DFT results

Formula	Symmetry	Case	Method	Remark	Result	experiment
TiRuAgAl	I-4m2, No. 119	-	AM05	-	density of states within about 0.2 eV of the Fermi level 0.743 states/eV per atom; mean Fermi velocity 3.214 10⁵ m/s	-
TlAsTe2(11-20)	R3m, No. 160	6.2 Å thin film	DFT (r2SCAN)	-	surface energy 0.22 J/m²	-
SnGe	Cm	P substituting for Ge (next to 2 Ge and 2 Sn), 1 in 18	r2SCAN+SOC	-	density of states within about 0.4 eV of the Fermi level 0.123 states/eV per atom	-
W2S3Te	C2/m, No. 12	2D form, 4 ML	HISS	-	calculated smallest direct gap 1.969 eV; hole mass (harmonic mean over directions) 0.614 m_e	-
ScZrS	P4/nmm, No. 129	In-on-Sc substitution (In(Sc)), 1/8 substitution	mBEEF	-	density of states within about 0.4 eV of the Fermi level 0.706 states/eV per atom	-
CaPdBN	P4/nmm	Ba substituting for Ca, 1 in 16	SOGGA	doubtful: it includes the strain energy of another functional's geometry	substitution energy 1.05 eV	-
Sb2Te5	-	neutral Te vacancy defect (Vac(Te)) (3-fold site) in a sheet, cell size N_atoms = 35	HISS	-	calculated widest gap near the Fermi level 0.751 eV; calculated gap between filled and empty levels 0.751 eV	-
FeCo3	I4/mmm	neutral O interstitial, 32-atom cell, Co-rich	DFT (PBEsol)	doubtful	formation energy -0.40 eV	-
Sr5Se4Te(001)	I4/m, No. 87	9.4 Å thin film	DFT (PBEsol)	-	electron affinity 2.45 eV	-
ZrRhCuSi2	I-4m2	(100) surface, 3.7 Å film	PET-MAD-S 1.6 (machine-learned potential)	-	surface energy 2.06 J/m²	-
AlNbO4	C2/c	-	DFT (r2SCAN)	-	hole mass (harmonic mean over directions) 1.147 m_e; shear modulus (Hill average) 91.21 GPa; Young's modulus (Hill average) 241.6 GPa; Poisson's ratio (Hill average) 0.324; longitudinal speed of sound in a polycrystal 8.073 km/s; transverse speed of sound in a polycrystal 4.116 km/s	-
ZrRhGe	Pnma	-	DFT (PBEsol)	-	formation energy -1.00 eV per atom	-
PdPS	Pbcn	sheet, 2 layers	HSE06+D3	-	calculated band gap 2.12 eV	bulk PdPS (Pbcn): band gap = 1.4 eV (single crystal, 300 to 450 K, thermal gap, twice the activation energy, resistivity vs temperature)
Hf8Mo3WPb4	I4/mmm, No. 139	-	PET-OMat-S (machine-learned potential)	doubtful: it relaxed to a cell whose proportions differ from the given one's by over 8%	volume 21.1 Å³ per atom	-
ScRhCoIn(110)	F-43m, No. 216	11.0 Å thin film	hybrid DFT (HSE06)	-	work function 4.05 eV	-
SrCuCo2F8(010)	Cmmm, No. 65	3.6 Å thin film	DFT (r2SCAN)	doubtful	magnetic moment 0.58 μB per atom	-
IrPt	-	slab model of the (001) surface, t ≈ 8 Å, outermost Ir atoms replaced with Co	HISS	-	magnetic moment 1.03 μB per atom	-
FeCo6Ga5	Cmmm	(010) surface, 6.0 Å film	DFT-LDA	-	magnetic moment 0.49 μB per atom	-
PbP2O6	P21/c, No. 14	neutral P vacancy defect (Vac(P)) (site 1 of 4), cell size N_atoms = 72	DFT (r2SCAN)	-	net spin moment of the cell 1 μB; largest spin moment on one atom 0.386 μB	-
CuAlSnSe4	Imma	neutral Sn-on-Cu antisite, 28-atom cell, from the pure elements	MACE-MPA-0 (machine-learned potential)	-	formation energy 1.00 eV	-
cinnabar-type HgSe	-	Na-on-Hg substitution (Na(Hg)), 1/12 substitution	hybrid DFT (HSE06)	-	substitution energy -0.11 eV	-
stannite Zn2CuGaS4	-	-	DFT (PBEsol)	-	formation energy -0.71 eV per atom	-
Mg2YIn3	Cmmm	(100) surface, 9.0 Å film	DFT (PBEsol)	-	calculated band gap 0.00 eV	-
FeCo3Ni12	P4/mmm, No. 123	Mn-on-Co substitution (Mn(Co)) (site 1 of 2), dopant: Mn, 8.33%	DFT (PBEsol)	-	density of states within about 0.4 eV of the Fermi level 1.242 states/eV per atom; spin polarisation near the Fermi level -69.11 %; net spin moment of the cell 64.51 μB; largest spin moment on one atom 3.177 μB	-
PdAsN	P213, No. 198	-	DFT (PBEsol)	-	volume 13.2 Å³ per atom	-
La2Pd2In	P4/mbm, No. 127	-	MVS	doubtful	density of states within about 0.2 eV of the Fermi level 0.543 states/eV per atom	-
Al4HfZr2C6	R3m	In substituting for Al (site 2 of 4), 1 in 16	DFT (r2SCAN)	-	lattice constant a 3.339 Å; lattice constant c 49.42 Å; mean distance from the doped site to its 4 nearest neighbours 2.219 Å; change in volume per atom 1.198 %	-
Au3Ag5In4	P3m1, No. 156	neutral Ag on the In site (Ag(In)) (site 2 of 4), cell size N_atoms = 48	r2SCAN+D3(BJ)-ATM	-	density of states within about 0.4 eV of the Fermi level 0.278 states/eV per atom	-
Mg25Sn2Te27	R3m, No. 160	widely separated impurity pair	PBEsol0	doubtful: the step to a band edge, which was taken from another method's bands, may not hold here	calculated widest gap near the Fermi level 2.359 eV; calculated gap between filled and empty levels 2.359 eV	-
HfTiRu6C	F-43m, No. 216	-	vdW-DF-cx	-	density of states within about 0.4 eV of the Fermi level 1.028 states/eV per atom	-
Ba2UCuO6(100)	I4/m, No. 87	11.4 Å thin film	DFT (r2SCAN)	-	electron affinity 3.72 eV	-
Pd20AgAu3	I4/mmm	-	HSE03	doubtful: it includes the strain energy of another functional's geometry	energy of mixing from Pd5Au and Pd5Ag in the P4/mmm structure -2.568 meV/atom	-